DFT results

- NiPbF₆ (space group #148): r2SCAN+U ab-plane hole mass 13 mₑ, c-axis hole mass mh,c 9.2 mₑ